Simulation summary

Within r²SCAN, a (112̄0)-oriented trigonal NiTeSe surface [P3m1] (3.7 Å slab) is found to have an EA of 4.29 eV.
a (111)-oriented cubic Mg₂OsH₆ surface [Fm3̄m] (15.3 Å slab) was studied in SCAN, where its EA equals 1.62 eV.